ligand substitution in water (C2H6O7P2²⁻ + [Mo(H2O)6]³⁺ ⇌ [Mo(C2H6O7P2)(H2O)4]⁺ + 2 H2O), ligand, in any protonation state: 1-hydroxyethane-1,1-diphosphonate by r2SCAN-D4/SMD//B3LYP-D4 with 12 explicit outer waters (remark: the same calculation in ωB97M-V/SMD missed its lab check; the method's mean absolute error on like measurements is 2.9 log units) -> binding constant expressed as log10 K at 25 °C 9.2